Calculations on NaCoF6 [R-3] with SCAN+rVV10 yield a magnetic moment of 0.25 Bohr magnetons per atom.
Calculations on CsZn2 intermetallic [Imma] (on the lattice of CsHg2) with DFT-r2SCAN (remark: without LO-TO splitting) yield a highest Γ-point phonon frequency of 128 cm-1.
Calculations on Ta8Al intermetallic [I4/mmm] (+0.5% biaxial strain in the (001) plane) with DFT-HSE06 yield a V/N of 18.0 Å³ per atom.
Calculations on V6Pd2CuAu intermetallic [Amm2] with DFT-r2SCAN yield an electronic DOS in a window of about ±0.4 eV centered on the Fermi energy of 0.842 states/eV per atom, a highest zone-center phonon frequency of the computed cell of 320.2 cm-1 and a ΔH_mix relative to V3PdCu (I4mm) and V3PdAu (I4mm) of 12.19 meV per atom.
Calculations on Al2GaB2N5 [R3m] with BLYP (remark: doubtful: it includes the strain energy of another functional's geometry) yield a formation energy of -0.78 eV atom⁻¹.
With DFT-PBEsol, we obtain for ordered TiTaSi0.25Ge0.75 [Amm2] (+2.4% biaxial strain in the (100) plane, other dimensions held) an average nearest-neighbor distance of 2.659 Å, a shortest Ge–neighbor distance in the first coordination shell of 2.659 Å and a maximum distance from Ge to its first-shell neighbors of 2.800 Å.
With r2SCAN+D4, we obtain for Na3TeF [Pm-3m] (at 6 GPa) a lowest ω_opt(Γ) (< 0 if imaginary) of 143.0 cm-1, an average high-frequency dielectric constant of 3.719, a direction-averaged n(0) of 1.929 and a birefringence (ne − no) of 0.000.
With rMS-RPBEl, we obtain for BaNiSnSb [Cmcm] an electronic DOS in a window of about ±0.2 eV centered on the Fermi energy of 0.476 states/eV per atom.